With r2SCAN shifted to the HSE06 gap, we obtain for ZnTeO3 in Pbca, orthorhombic a n_a(589 nm) of 2.07, an index of refraction along b at a wavelength of 589 nm of 2.10 and a real part of the refractive index for E ∥ c at 589 nm of 1.95.
With r2SCAN shifted to the HSE06 gap+SOC, we obtain for CsSrIrH6 in P312, trigonal a real part of the refractive index at 589 nm with the electric field perpendicular to c of 1.83 and a real part of the refractive index for E ∥ c at 589 nm of 1.81.
With r2SCAN+rVV10 shifted to the HSE06 gap, we obtain for Ba2GaAsTe5 in Pnma a n_a(589 nm) of 3.32, an index of refraction along b at a wavelength of 589 nm of 3.85 and a real part of the refractive index for E ∥ c at 589 nm of 3.92.
Calculations on Ca4SiN4 in P-1, triclinic with r2SCAN shifted to the HSE06 gap yield a 589 nm refractive index along an indicatrix axis inclined at 13° to b of 2.32, a RI at 589 nm (vibration direction 43° from a) of 2.38 and a RI at 589 nm (44° from the c axis) of 2.42.